First-principles data

Formula  Space group  Case  Method  Remark  Result
Au5In  P2/m  -  HSE  doubtful: it includes the strain energy of another functional's geometry  ΔE$_{f}$ -0.10 eV atom⁻¹
FeMnSi$_{2}$(1 0 0) surface  P2$_{1}$  thickness t = 13.3 Å  GGA-PBEsol  -  N(E) within ~0.2 eV of E$_{F}$ 0.758 states/eV per atom; spin polarisation in the vicinity of the Fermi level -38.81 %; largest on-site spin moment 2.567 Bohr magnetons